Calculated properties

Crystal, Symmetry, Case, Theory, Result
Ba2Cu3S5, Cmmm, -, PBEsol+DMFT, largest screened d-shell local moment in the paramagnetic phase 0.030 μB; max. instantaneous d moment 0.483 μB; mass enhancement factor 1.007
Ni2Te, Cmcm, -, PBEsol+DMFT, largest screened d-shell local moment in the paramagnetic phase 0.160 μB; max. instantaneous d moment 1.009 μB; mass enhancement factor 1.565
Rh2ZnAl, Fm-3m, -, PBEsol+DMFT, largest screened d-shell local moment in the paramagnetic phase 0.052 μB; max. instantaneous d moment 1.100 μB; mass enhancement factor 1.101
SrNbNO2, P4mm, +3% shear strain between [100] and [001], PBEsol+DMFT, largest screened d-shell local moment in the paramagnetic phase 0.000 μB; max. instantaneous d moment 1.455 μB
VWS2Te2, P3m1, -, PBEsol+DMFT, largest screened d-shell local moment in the paramagnetic phase 0.656 μB; max. instantaneous d moment 1.929 μB; mass enhancement factor 1.594
ZrTiGe, I4/mmm, -, PBEsol+DMFT, largest screened d-shell local moment in the paramagnetic phase 0.340 μB; max. instantaneous d moment 1.667 μB; mass enhancement factor 1.256
NiSi2, Fm-3m, +3% uniaxial strain along [110], PBEsol+DMFT, largest screened d-shell local moment in the paramagnetic phase 0.032 μB; max. instantaneous d moment 0.975 μB; mass enhancement factor 1.063
TiPtAu, I4mm, -, PBEsol+DMFT, largest screened d-shell local moment in the paramagnetic phase 0.096 μB; max. instantaneous d moment 1.570 μB; mass enhancement factor 1.116
LaRh2B2N, I4/mmm, -, PBEsol+DMFT, largest screened d-shell local moment in the paramagnetic phase 0.000 μB; max. instantaneous d moment 1.226 μB; mass enhancement factor 1.030
ZrPdGe2, P4/nmm, -, PBEsol+DMFT, largest screened d-shell local moment in the paramagnetic phase 0.027 μB; max. instantaneous d moment 0.758 μB; mass enhancement factor 1.017
CdCo2P2, I4/mmm, -, PBEsol+DMFT, largest screened d-shell local moment in the paramagnetic phase 0.194 μB; max. instantaneous d moment 1.359 μB; mass enhancement factor 1.362
ScRhAu2, P4/mmm, -, PBEsol+DMFT, largest screened d-shell local moment in the paramagnetic phase 0.000 μB; max. instantaneous d moment 1.143 μB; mass enhancement factor 1.010
SrNi2P2, I4/mmm, -, PBEsol+DMFT, largest screened d-shell local moment in the paramagnetic phase 0.058 μB; max. instantaneous d moment 1.000 μB; mass enhancement factor 1.191
NaVTe3, C2221, -, PBEsol+DMFT, largest screened d-shell local moment in the paramagnetic phase 0.348 μB; max. instantaneous d moment 1.990 μB; mass enhancement factor 1.335
Fe3PtB2, Fmm2, on the lattice of Fe3NiB2, PBEsol+DMFT, largest screened d-shell local moment in the paramagnetic phase 1.129 μB; max. instantaneous d moment 2.011 μB; mass enhancement factor 2.395
Mn2Fe2Ni, I4mm, -0.5% uniaxial strain along [001], PBEsol+DMFT, largest screened d-shell local moment in the paramagnetic phase 3.603 μB; max. instantaneous d moment 3.743 μB